DFT results

[r2SCAN] La₂Pt₄AlSi₃ in No. 115: shear modulus μ = 49 GPa, elastic modulus (E) = 131 GPa